Computed values

r²SCAN predicts that B4GdRh4 (P4_2/nmc) has a shear modulus G of 102 GPa, a Young's modulus of elasticity of 268 GPa, a Poisson's ratio ν of 0.32, a ρ of 9.66 g/cc, a bulk modulus under hydrostatic loading of 241 GPa and a universal anisotropy of 0.43.
r²SCAN gives Ba3O9ScTi2 (P-3m1) a barium 5p occupation number per atom of 5.9, a mean energy of the filled barium 5p states measured from the Fermi level of -10.14 eV, a scandium 3d occupation number per atom of 1.2, a mean energy of the filled scandium 3d states measured from the Fermi level of -2.46 eV, a titanium 3d occupation number per atom of 2.0 and a mean energy of the filled titanium 3d states measured from the Fermi level of -2.79 eV.
HSE predicts that C3H5F5N2O2V2 (P21) has a computed smallest valence-to-conduction band separation at the same k-point of 4.44 eV.
r²SCAN predicts that Pd4BiSb (C2/m) has an unscreened intraband plasma energy of 6.20 eV, a lowest unscreened intraband plasma energy over electric-field directions of 5.95 eV, an energy of the lowest-lying plasmon of 15.54 eV, a localised surface plasmon Q factor (−ε1/ε2) for 633 nm light of 0.31, a solar absorptance of an opaque sample of 35 % and a T_lum (film thickness 10 nm) of 29 %.